r²SCAN run on amorphous indium gallium zinc oxide with an atomic ratio of In:Ga:Zn = 1:1:2, In atom (with a share of the trapped electrons; neighbours O at 2.13, 2.18, 2.22 and 2.25 Å; nearest metal Ga at 2.86 Å; 1.76 Å from the defect) at an O vacancy (charge 0; the missing O was bonded to 1 In, 1 Ga and 1 Zn; nearest metals Ga at 1.4 Å, In at 1.8 Å, Zn at 2.4 Å, Zn at 3.2 Å and Zn at 3.3 Å) (remark: not checked against measurements; a learned potential made the glass; with the core hole its sign may differ) finished: initial-state In 1s binding-energy shift (relative to its element's mean in the defect-free film) = 0.38 eV, initial-state In 1s binding-energy shift (relative to the same atom without the defect) = 0.43 eV
r²SCAN run on a-InGaZnO4, In atom (bonded to 6 O; 3.86 Å from the defect) at an O vacancy holding two H (charge 0; as two H on metals; the missing O was bonded to 2 Ga and 1 Zn; nearest metals Ga at 1.9 Å, Zn at 2.1 Å, Ga at 2.5 Å, Ga at 3.1 Å and Zn at 3.4 Å) (remark: not checked against measurements; a learned potential made the glass; with the core hole its sign may differ) finished: initial-state In 1s binding-energy shift (relative to its element's mean in the defect-free film) = 0.09 eV, initial-state In 1s binding-energy shift (relative to the same atom without the defect) = -0.14 eV
r²SCAN run on amorphous indium gallium zinc oxide with an atomic ratio of In:Ga:Zn = 10:1:1, In atom (bonded to 5 O; 2.57 Å from the defect) at interstitial H (charge -1; as a hydroxyl; nearest metals In at 2.4 Å, In at 2.5 Å, In at 2.6 Å, In at 2.7 Å and In at 2.9 Å) (remark: not checked against measurements; a learned potential made the glass; the structure isn't a minimum in HSE06; it may ionize in a larger cell; metals trap two of the electrons, and in HSE06 such forms are almost never as stable as charge +1; includes a lasting rearrangement of the glass; without the cell's charged background, about 0.2 eV higher per unit of positive charge; with the core hole its sign may differ) finished: initial-state In 1s binding-energy shift (relative to its element's mean in the defect-free film) = 0.16 eV, initial-state In 1s binding-energy shift (relative to the same atom without the defect) = 0.11 eV
r²SCAN run on amorphous indium gallium zinc oxide with an atomic ratio of In:Ga:Zn = 4:2:3, In atom (bonded to 5 O and 1 H; to 6 O without the defect; 2.02 Å from the defect) at an O vacancy holding one H (charge -1; as H on metal; the missing O was bonded to 2 In and 2 Zn; nearest metals In at 2.1 Å, Zn at 2.2 Å, Zn at 2.3 Å, In at 2.4 Å and In at 2.8 Å) (remark: not checked against measurements; a learned potential made the glass; it may ionize in a larger cell; metals trap two of the electrons, and in HSE06 such forms are almost never as stable as charge +1; without the cell's charged background, about 0.2 eV higher per unit of positive charge; with the core hole its sign may differ) finished: initial-state In 1s binding-energy shift (relative to its element's mean in the defect-free film) = 0.48 eV, initial-state In 1s binding-energy shift (relative to the same atom without the defect) = 0.34 eV